Simulation summary

| Crystal | Space group | System | Method | Total energy in the local density approximation minus that of the lower structure in the attempt's report [meV atom⁻¹] |
|---|---|---|---|---|
| HoSeF | No. 129 | compare: structure | LDA against the same structure | -38 |
| MnO2 | Fd-3m | compare: structure | LDA against the same structure | 154 |
| α-molybdic oxide | No. 62 | compare: structure | LDA against the same structure | 47 |
| BaMg₂Sb₂ | No. 139 | compare: structure | LDA against the same structure | 33 |
| Ti2WAl | Fm-3m | compare: structure | LDA against the same structure | 37 |